{"compound": "(131) monoclinic TaNb2C3 surface", "space_group": "C2/m", "method": "r2SCAN meta-GGA", "work function φ [eV]": 3.61}
{"compound": "monoclinic GeTeS", "space_group": "P2_1/c", "method": "r²SCAN+D4", "BTE-calculated LTC along the a axis at 300 K using r2SCAN [W/m·K]": 1.05, "lattice contribution to the thermal conductivity along b at 300 K (Boltzmann transport, r2SCAN meta-GGA) [W/m·K]": 1.89, "c-axis lattice thermal conductivity at 300 K from the Boltzmann transport equation with r2SCAN [W/m·K]": 2.94, "four-phonon scattering rate of heat-carrying phonons normalized to their total rate at 300 K (Boltzmann equation, r2SCAN functional) [%]": 11.0, "cutoff MFP giving half of the total lattice thermal conductivity at 300 K by the BTE with the r2SCAN meta-GGA [nm]": 30.9, "direction-averaged phonon thermal conductivity of the isotopically pure crystal at 300 K from the Boltzmann transport equation with r2SCAN [W/m·K]": 2.01}
{"compound": "tetragonal Li3IrIn4", "space_group": "I4/mmm", "method": "r²SCAN+rVV10", "density [g/cm³]": 8.06, "signed distance to the hull of all other phases (positive above) [meV/atom]": 31, "E_coh per atom [eV atom⁻¹]": 3.23, "DOS at the Fermi level [per eV per atom]": 0.23}
{"compound": "monoclinic Na2FeF5", "space_group": "C2/c", "method": "Boltzmann equation in r²SCAN+U", "relative contribution of phonon coherences to the lattice thermal conductivity at 300 K (BTE, r2SCAN+U) [%]": 39.62, "mean relative phonon linewidth at 300 K (BTE, r2SCAN+U) [%]": 7.68}
{"compound": "tetragonal Sr2InTaO6", "space_group": "I4/m", "method": "r2SCAN meta-GGA", "density [g/cm³]": 7.01, "signed distance to the hull of all other phases (positive above) [meV/atom]": 7, "E_coh per atom [eV atom⁻¹]": 6.07}
{"compound": "cubic DyCu6O8Cl", "space_group": "Fm-3m", "method": "r2SCAN meta-GGA", "G-modulus [GPa]": 55, "E [GPa]": 148}
{"compound": "triclinic InSe3", "space_group": "P1", "method": "r²SCAN+rVV10", "magnetization M [μB per atom]": 0.00}
{"compound": "In2GeSe", "space_group": "I-42d", "method": "HSE06 hybrid DFT", "calculated Eg (direct) [eV]": 0.39, "calculated SOC-corrected band gap [eV]": 0.30, "density [g/cm³]": 5.33, "signed distance to the hull of all other phases (positive above) [meV/atom]": 20}
{"compound": "BiSb3S6", "space_group": "P21/m", "method": "r²SCAN+rVV10", "calculated bandgap [eV]": 0.98}
{"compound": "tetragonal ordered Sn0.25Ge0.75", "space_group": "P-4m2", "method": "Meep, on r²SCAN", "wire-grid polarizer extinction ratio at 193 nm [dB]": 11.6, "TM transmittance of the wire-grid polarizer at 193 nm [%]": 30}
{"compound": "SrZnIn2Sn", "space_group": "I4mm", "method": "Ziman's formula (on r²SCAN's electron-phonon coupling, with PBEsol's spin-orbit correction)", "relative increase in electron-phonon resistivity with temperature at 300 K in r²SCAN (spin-orbit correction included, if any) [% per K]": 0.342}
{"compound": "rhombohedral Li2HfWO6", "space_group": "R3", "method": "r2SCAN meta-GGA", "highest principal lattice thermal conductivity (LTC) at 300 K from an r2SCAN phonon BTE calculation [W/m·K]": 5.80}
{"compound": "(121) orthorhombic Fe3B surface", "space_group": "Pnma", "method": "r2SCAN meta-GGA", "work function φ [eV]": 4.53}
{"compound": "orthorhombic YRhO3", "space_group": "Pnma", "method": "HSE06 hybrid DFT", "calculated Eg (direct) [eV]": 2.63}
{"compound": "CdGa4Sb4Se", "space_group": "R3m", "system": "wavelength: 940, thickness: 600, diameter: 5, bias: 1.2, gap: HSE06, bands: hse06, hole mobility: 270", "method": "HSE06, with r²SCAN's spin-orbit correction", "remark": "with an input set by hand", "calculated bandgap of the photodiode absorber [eV]": 0.59}
{"compound": "LiBa2Rh", "space_group": "R3m", "method": "r²SCAN+rVV10", "G-modulus [GPa]": 6, "E [GPa]": 15}